{"formula": "Cs2NaCaBr5", "sg": "Cmc21", "xc": "r2SCAN+rVV10", "cell volume per atom [Å³ per atom]": 36.1}